Formula  Case  Method  Remark  Bader charge of the attacked C [e]  Bader charge of the double bond's other C [e]  Bader charge of the molecule's Br [e]  Bader charge of the transferred H [e]
hydrogenated a-C containing 36 atom % H (C96H54 supercell)  reaction C=C + HBr → C(Br)-CH of one molecule with one C=C bond, at one 1.34 Å bond picked for a low transition state, with the attacked C bonded to 3 C, and the double bond's other C to 1 H and 2 C at angles of 119° and 126° to the bond, at the transition state  r2SCAN+rVV10  the glass is a bond-switching model  -0.03  -0.09  -0.61  0.20